First-principles data

Within r2SCAN, AgCuHgSnS4 (I-4) (for T = 300 K) is found to have a frequency ω at which the normalized cumulative κ_L of 100 nm grains reaches 50% of 29 cm⁻¹ and a frequency ω at which the normalized cumulative κ_L of 100 nm grains reaches 90% of 97 cm⁻¹.
Within r2SCAN+U, Mg2MnF6 (P-31m) (for T = 600 K) is found to have a frequency ω at which the normalized cumulative κ_L of 100 nm grains reaches 50% of 100 cm⁻¹ and a frequency ω at which the normalized cumulative κ_L of 100 nm grains reaches 90% of 276 cm⁻¹.
BaLa2WO7 (P21/c) (for T = 300 K) was studied in r2SCAN, where its frequency ω at which the normalized cumulative κ_L of 100 nm grains reaches 50% equals 48 cm⁻¹ and its frequency ω at which the normalized cumulative κ_L of 100 nm grains reaches 90% equals 160 cm⁻¹.
SrMg2O3 (Immm) (for T = 300 K) was studied in r2SCAN, where its frequency ω at which the normalized cumulative κ_L of 100 nm grains reaches 50% equals 220 cm⁻¹ and its frequency ω at which the normalized cumulative κ_L of 100 nm grains reaches 90% equals 437 cm⁻¹.
Within r2SCAN+rVV10, Al2Se2S (I41md) (at 600 K) is found to have a frequency ω at which the normalized cumulative κ_L of 100 nm grains reaches 50% of 41 cm⁻¹ and a frequency ω at which the normalized cumulative κ_L of 100 nm grains reaches 90% of 168 cm⁻¹.
Within r2SCAN+U+rVV10, CoO2 (C2/m) (at 300 K) is found to have a frequency ω at which the normalized cumulative κ_L of 100 nm grains reaches 50% of 196 cm⁻¹ and a frequency ω at which the normalized cumulative κ_L of 100 nm grains reaches 90% of 380 cm⁻¹.
Within r2SCAN, PrHo3S6 (P21/m) (for T = 300 K) is found to have a frequency ω at which the normalized cumulative κ_L of 100 nm grains reaches 50% of 58 cm⁻¹ and a frequency ω at which the normalized cumulative κ_L of 100 nm grains reaches 90% of 114 cm⁻¹.
Within r2SCAN+U, Mg14ZnMnO16 (Pmmm) (for T = 600 K) is found to have a frequency ω at which the normalized cumulative κ_L of 100 nm grains reaches 50% of 140 cm⁻¹ and a frequency ω at which the normalized cumulative κ_L of 100 nm grains reaches 90% of 412 cm⁻¹.
Sr3Al2MoO9 (P-3m1) (at 600 K) was studied in r2SCAN, where its frequency ω at which the normalized cumulative κ_L of 100 nm grains reaches 50% equals 130 cm⁻¹ and its frequency ω at which the normalized cumulative κ_L of 100 nm grains reaches 90% equals 390 cm⁻¹.
Within r2SCAN+rVV10, Sr2MgAs2 (Cmc21) (for T = 300 K) is found to have a frequency ω at which the normalized cumulative κ_L of 100 nm grains reaches 50% of 56 cm⁻¹ and a frequency ω at which the normalized cumulative κ_L of 100 nm grains reaches 90% of 121 cm⁻¹.
Within r2SCAN, Cr2S3 (P21/m) (for T = 300 K) is found to have a frequency ω at which the normalized cumulative κ_L of 100 nm grains reaches 50% of 98 cm⁻¹ and a frequency ω at which the normalized cumulative κ_L of 100 nm grains reaches 90% of 187 cm⁻¹.
Within r2SCAN, Y2TeO6 (P21/c) (for T = 600 K) is found to have a frequency ω at which the normalized cumulative κ_L of 100 nm grains reaches 50% of 66 cm⁻¹ and a frequency ω at which the normalized cumulative κ_L of 100 nm grains reaches 90% of 386 cm⁻¹.
BiRuSe (P21/c) (at 600 K) was studied in r2SCAN, where its frequency ω at which the normalized cumulative κ_L of 100 nm grains reaches 50% equals 60 cm⁻¹ and its frequency ω at which the normalized cumulative κ_L of 100 nm grains reaches 90% equals 140 cm⁻¹.
Within r2SCAN, Ca4SiP4 (P42/nmc) (for T = 300 K) is found to have a frequency ω at which the normalized cumulative κ_L of 100 nm grains reaches 50% of 84 cm⁻¹ and a frequency ω at which the normalized cumulative κ_L of 100 nm grains reaches 90% of 173 cm⁻¹.
Zr3NiO (Cmcm) (for T = 600 K) was studied in r2SCAN, where its frequency ω at which the normalized cumulative κ_L of 100 nm grains reaches 50% equals 81 cm⁻¹ and its frequency ω at which the normalized cumulative κ_L of 100 nm grains reaches 90% equals 155 cm⁻¹.
Within r2SCAN+U, Ni2Te3O8 (C2/c) (for T = 600 K) is found to have a frequency ω at which the normalized cumulative κ_L of 100 nm grains reaches 50% of 52 cm⁻¹ and a frequency ω at which the normalized cumulative κ_L of 100 nm grains reaches 90% of 215 cm⁻¹.
Within r2SCAN, CuCrHfS4 (Cm) (for T = 600 K) is found to have a frequency ω at which the normalized cumulative κ_L of 100 nm grains reaches 50% of 43 cm⁻¹ and a frequency ω at which the normalized cumulative κ_L of 100 nm grains reaches 90% of 140 cm⁻¹.
Within r2SCAN+rVV10, ZnInGaTe4 (I-4) (for T = 300 K) is found to have a frequency ω at which the normalized cumulative κ_L of 100 nm grains reaches 50% of 38 cm⁻¹ and a frequency ω at which the normalized cumulative κ_L of 100 nm grains reaches 90% of 69 cm⁻¹.
Within r2SCAN, BaAlSi4O3N5 (Cmc21) (at 600 K) is found to have a frequency ω at which the normalized cumulative κ_L of 100 nm grains reaches 50% of 318 cm⁻¹ and a frequency ω at which the normalized cumulative κ_L of 100 nm grains reaches 90% of 648 cm⁻¹.
Ba2Fe2O5 (Imma) (for T = 300 K) was studied in r2SCAN+U, where its frequency ω at which the normalized cumulative κ_L of 100 nm grains reaches 50% equals 79 cm⁻¹ and its frequency ω at which the normalized cumulative κ_L of 100 nm grains reaches 90% equals 375 cm⁻¹.
CoMn2S4 (C2/m) (at 300 K) was studied in r2SCAN, where its frequency ω at which the normalized cumulative κ_L of 100 nm grains reaches 50% equals 71 cm⁻¹ and its frequency ω at which the normalized cumulative κ_L of 100 nm grains reaches 90% equals 221 cm⁻¹.
Sr2AuP (P21/m) (for T = 300 K) was studied in r2SCAN+rVV10, where its frequency ω at which the normalized cumulative κ_L of 100 nm grains reaches 50% equals 40 cm⁻¹ and its frequency ω at which the normalized cumulative κ_L of 100 nm grains reaches 90% equals 140 cm⁻¹.
Within r2SCAN+U, BaCoP2O7 (P-1) (at 300 K) is found to have a frequency ω at which the normalized cumulative κ_L of 100 nm grains reaches 50% of 56 cm⁻¹ and a frequency ω at which the normalized cumulative κ_L of 100 nm grains reaches 90% of 203 cm⁻¹.
Within r2SCAN, Na2S2O7 (P-1) (for T = 300 K) is found to have a frequency ω at which the normalized cumulative κ_L of 100 nm grains reaches 50% of 64 cm⁻¹ and a frequency ω at which the normalized cumulative κ_L of 100 nm grains reaches 90% of 577 cm⁻¹.